According to r2SCAN+rVV10, TiNbS4 (P2/m) has a C46 of -0.3 GPa.
According to r2SCAN+rVV10, PtC6N4H12Cl2 (P-1) has a C45 of 2.5 GPa, a C46 of -9.1 GPa and a C56 of -2.3 GPa.